Computed values

GW (G₀W₀@PBE) gives YSc2InN4 [P2/m, no. 10] a calculated smallest direct gap of 1.503 eV.
DFT (PBEsol) predicts that SnZnSeTe [R3m, no. 160] has a volume of 24.3 Å³/atom.